When the point defect P_C in monoclinic CSi5 (space group C2/m) (1 in 6) is calculated with r2SCAN, the substitution energy E_sub is -1.22 eV.
We ran PBEsol on the point defect Al_Si (site 1 of 3) in monoclinic Pt2Ni6GeSi3 (space group Pm) (1 in 6) and found that its substitution energy E_sub is -0.43 eV.